DFT results

tetragonal BST50 (BaSrTi2O6) (space group I4mm, no. 107), +2% strain along [100], no Poisson relaxation; rigid-ion Morse (force field) (remark: doubtful); strain energy 4.636 meV per atom; applied uniaxial stress (σ > 0 for tension) 5.826 GPa
cubic HfTa3C4 (space group Pm-3m, no. 221), (111) in-plane biaxial strain of +2%; SevenNet-0 (machine-learned potential); strain energy 11.65 meV per atom; average in-plane normal stress (+ tensile, − compressive) 8.070 GPa
rhombohedral ordered HgS0.2Se0.8 (space group R3m, no. 160), uniaxial strain ε = +2% along [0001]; DFT-PBE; strain energy 2.118 meV per atom; applied uniaxial stress (σ > 0 for tension) 1.127 GPa
orthorhombic ordered Ga0.8Al0.2P (space group Imm2, no. 44), (001) in-plane biaxial strain of -3.6%; GFN1-xTB (tight binding); strain energy 21.00 meV per atom; average in-plane normal stress (+ tensile, − compressive) -4.391 GPa
orthorhombic ordered SnS0.125Te0.875 (space group Pmmm, no. 47), (100) in-plane biaxial strain of -1%; DFT-PBEsol; strain energy 2.025 meV per atom; average in-plane normal stress (+ tensile, − compressive) -0.994 GPa
GeSi2O6 (space group C2), -2.4% biaxial strain in the (001) plane, other dimensions held; rigid-ion Morse (force field); strain energy 3.967 meV per atom; average in-plane normal stress (+ tensile, − compressive) -2.042 GPa
2H-copper scandium oxide, -3% (0001) biaxial strain, out-of-plane dimension fixed; DFT-PBEsol; strain energy 23.94 meV per atom
rock-salt cesium iodide, +3% (111) biaxial strain, out-of-plane dimension fixed; DFT-PBEsol; strain energy 6.106 meV per atom; average in-plane normal stress (+ tensile, − compressive) 0.560 GPa